Simulation summary

Crystal  Case  Functional  Remark  Optical (vertical) transition level ε_opt(0→+1) with respect to the valence band maximum of amorphous In3GaZn2O8 [eV]  Franck-Condon relaxation energy in charge state +1 after the vertical transition from 0 [eV]  Configuration coordinate displacement ΔQ for the +1/0 transition [amu^½ Å]
near-interfacial V_O in an amorphous Al2O3/In3GaZn2O8 bilayer, both layers amorphous  distance to interface 2 = 4.2 Å, in a-Al2O3, Al coordination number 3  HSE  one site in one model; one charge is only metastable; this method missed its lab check; includes rebonding  1.10  2.16  9.6